DFT results

We ran r2SCAN+U on monoclinic V2F7 (C2/c) and found that its calculated band-gap energy is 1.41 eV.
We ran r2SCAN on monoclinic BaAg2SnSe4 (P2/c) and found that its calculated band-gap energy is 0.94 eV. Experimentally, BaAg2SnSe4 (orthorhombic, I222) has a band gap of 1.42 eV.